BSE on r2SCAN gives NaBi3O4Cl2 (Amm2) a linear dichroism of the Cl K edge of 0.09 Mb and a depth of the Cl K edge's first peak under the conduction band by the Bethe-Salpeter equation of -0.7 eV.